First-principles data

| Crystal | System | Method | Remark | Defect level (+1/0) above EV of 4H-SiC [eV] | Defect level (0/-1) above EV of 4H-SiC [eV] | Defect level (0/-2) above EV of 4H-SiC [eV] | Defect level (-1/-2) above EV of 4H-SiC [eV] |
|---|---|---|---|---|---|---|---|
| C on Si's site near the interface of nitrided SiO2 on the polar faces of 4H-SiC | 5.8 Å from interface 1 into the 4H-SiC, Si-face (0001) 4H-SiC in contact with nitrided SiO₂ | DFT-r2SCAN | one site in one model; one charge is only metastable; the same calculation in HSE06 missed its lab check | -0.28 | 2.95 | 2.96 | 2.96 |